Calculated properties

Ca(Si) in beta-N₄Si₃ was studied in r²SCAN (remark: this charge state isn't settled), where its shortest Ca–N bond length, q = +1 equals 2.26 Å and its Δr(Ca) from the lattice site, q = +1 equals 2.26 Å.